Calculated properties

vdW-DF2 predicts that Hhfac (enol tautomer)/clean Ta(110) (coverage 0.81 per nm², intact) has a d_min(O_ads-Ta_surf) of 2.15 angstrom.